First-principles data

O_i defect in amorphous In-Ga-Zn oxide, cation ratio In:Ga:Zn = 2:1:2, at a site where it rests at charge 0 as a peroxide ion, with O bonded to Zn at 1.99 Å, Zn at 2.05 Å, and O bonded to Ga at 2.10 Å, In at 2.24 Å, Zn at 2.25 Å by DFT (r2SCAN) (remark: a learned potential made the glass; not checked against measurements, and a related check on crystals missed; one site in one model) → transition level above valence band (0/-2) 0.55 eV
diamond cubic Si in Fd-3m, interstitial C next to interstitial F, in its lowest form at each charge by hybrid DFT (HSE06) → transition level above valence band (0/-1) 0.72 eV, pressure coefficient of the transition level's height above the valence band (0/-1) -11 meV/GPa, pressure coefficient of the transition level's depth below the conduction band (0/-1) -6 meV/GPa
ferroelectric orthorhombic HfO<sub>2</sub>, substitutional lutetium impurity at the hafnium site (Lu<sub>Hf</sub>), net spin 2 μB at charge +1 and 1 μB at charge 0 by HISS (remark: the same atoms are lower as another defect; the host itself traps this carrier about as well; this method missed its lab check) → transition level above valence band (+1/0) 0.88 eV, transition level below conduction band (+1/0) 6.09 eV
rhombohedral Sb<sub>2</sub>Te<sub>3</sub> in #166, interstitial copper (Cu<sub>i</sub>) by r²SCAN+rVV10 with HSE06 band edges + a hydrogenic model with r²SCAN's band mass (remark: an unsure finite-size correction; a lower state may be missing; spin-orbit coupling matters here, and is left out; less sure for a partly filled d or f shell; this method missed its lab check) → transition level above valence band (+1/0) 0.43 eV, transition level below conduction band (+1/0) 0.00 eV
zircon-type ZrSiO<sub>4</sub>, interstitial tungsten (W<sub>i</sub>) by DD-RSH-CAM (remark: a lower state may be missing; spin-orbit coupling matters here, and is left out; less sure for a partly filled d or f shell; a charge may not be stable; this method missed its lab check) → transition level above valence band (+1/0) 6.27 eV, transition level below conduction band (+1/0) 1.71 eV, transition level above valence band (0/-1) 6.42 eV, transition level below conduction band (0/-1) 1.56 eV, transition level above valence band (-1/-2) 6.45 eV, transition level below conduction band (-1/-2) 1.52 eV
Ge<sub>4</sub>Se<sub>3</sub>S in #2, interstitial arsenic (As<sub>i</sub>), an ordered alloy by r²SCAN+rVV10 with HSE06 band edges (remark: a lower state may be missing; a charge may not be stable) → transition level above valence band (+3/+1) 0.15 eV, transition level below conduction band (+3/+1) 1.31 eV
GaP, interstitial iron (Fe<sub>i</sub>) by DD-RSH-CAM (remark: a lower state may be missing; a less sure level; less sure for a partly filled d or f shell; this method missed its lab check) → transition level above valence band (+2/+1) 1.08 eV, transition level below conduction band (+2/+1) 1.24 eV
InGaZnO<sub>4</sub> in #10, antisite zinc on the gallium sublattice (Zn<sub>Ga</sub>), with its cations ordered, net spin 2 μB at charge +1 and 1 μB at charge 0, in a metastable form at charge +1 by hybrid DFT (HSE06) → transition level above valence band (+1/0) 0.03 eV, transition level below conduction band (+1/0) 2.99 eV
tellurobismuthite (Bi<sub>2</sub>Te<sub>3</sub>), interstitial carbon (C<sub>i</sub>) by r²SCAN+rVV10 with HSE06 band edges (remark: a lower state may be missing; spin-orbit coupling matters here, and is left out; this method missed its lab check) → transition level above valence band (+2/-2) 0.37 eV, transition level below conduction band (+2/-2) 0.48 eV
3R-MoS<sub>2</sub> in #160, substitutional boron impurity at the sulfur site (B<sub>S</sub>), on the 3a site with 3 Mo neighbours at a mean 2.40 Å by r²SCAN+rVV10 with HSE06 band edges + a hydrogenic model with r²SCAN's band mass → transition level above valence band (0/-1) 0.08 eV, transition level below conduction band (0/-1) 1.34 eV
theta-Al2O3 in C2/m, N on O's site next to a vacancy of Al, in its lowest form at each charge by DD-r²SCAN (remark: not checked against measurements) → transition level above valence band (+1/0) 3.34 eV, pressure coefficient of the transition level's height above the valence band (+1/0) 6 meV/GPa, pressure coefficient of the transition level's depth below the conduction band (+1/0) 39 meV/GPa
amorphous SiBCN with 8% H and one added Ru atom, mean over cells' lowest sites by DD-PBE0 on r²SCAN geometries (remark: not checked against measurements; the glass is a bond-switching model; the guest binds to a flaw of the glass in some cells; charge or spin leaves the guest in some cells) → transition level above valence band (+3/+2) 0.79 eV, transition level above valence band (+2/+1) 1.37 eV, transition level above valence band (+1/0) 1.68 eV